Simulation summary

HfB2O5 (P21/c); DFT (PBEsol); net magnetic moment μ: 0.00 μB/atom
Sc8InSe6S6 (Pm); DFT (r2SCAN); net magnetic moment μ: 0.00 μB/atom
U2Zr6P9 (P-31m); DFT (r2SCAN); net magnetic moment μ: 0.25 μB/atom
CsF2NbO5W (P21); r2SCAN+rVV10; net magnetic moment μ: 0.00 μB/atom
KSc21Te32 (P2/m); r2SCAN+rVV10; net magnetic moment μ: 0.00 μB/atom
Sc2W5B7 (Cmcm); DFT (r2SCAN); net magnetic moment μ: 0.00 μB/atom
FeB-type HfSi; DFT (r2SCAN); net magnetic moment μ: 0.00 μB/atom
alpha-ThSi2-type LaSi2 (I41/amd); DFT (r2SCAN); net magnetic moment μ: 0.00 μB/atom
P2S5Si4 (P42/mcm); DFT (r2SCAN); net magnetic moment μ: 0.00 μB/atom
AlB2-type B2Be; r2SCAN+rVV10; net magnetic moment μ: 0.00 μB/atom
ordered ThCd0.5Zn0.5AsN (Pccm); r2SCAN+rVV10; net magnetic moment μ: 0.00 μB/atom
N7Ti9 (P-1); DFT (r2SCAN); net magnetic moment μ: 0.00 μB/atom
Cs4O12Zr5 (R-3m); r2SCAN+rVV10; net magnetic moment μ: 0.00 μB/atom
CsPZn (P63/mmc); DFT (r2SCAN); net magnetic moment μ: 0.00 μB/atom
Co2Cr3O12 (Pbcn); DFT (r2SCAN); net magnetic moment μ: 0.00 μB/atom
Mo2O14Ta2W (P1); r2SCAN+rVV10; net magnetic moment μ: 0.00 μB/atom
Ga3SeTe2 (Cm); rev-vdW-DF2; net magnetic moment μ: 0.00 μB/atom
PtO2 (Pa-3); B3LYP; net magnetic moment μ: 0.00 μB/atom
O7Sc4Tl2 (C2/m); r2SCAN+rVV10; net magnetic moment μ: 0.00 μB/atom
C2Hf4S3 (R3m); DFT (r2SCAN); net magnetic moment μ: 0.00 μB/atom
CsO10RbTi3Y2 (P-1); DFT (r2SCAN); net magnetic moment μ: 0.00 μB/atom
Sr3Rh2 (R-3); DFT (r2SCAN); net magnetic moment μ: 0.08 μB/atom
Hf2N10Zr7 (R-3m); DFT (r2SCAN); net magnetic moment μ: 0.00 μB/atom
S4V2W (P-1); DFT (r2SCAN) (remark: the magnetic order is undecided); net magnetic moment μ: 0.20 μB/atom